DFT results

1. clean silicon (100) surface with buckled Si-Si dimers and p(2×2) periodicity, etch step Cl2(g) → 2 Cl (each on 1 Si) (Cl2 breaking its Cl-Cl bond), in-plane supercell area: 1.18 nm2: r²SCAN+rVV10 (remark: not checked against measurements; no saddle was found) activation energy from the initial state 0.00 eV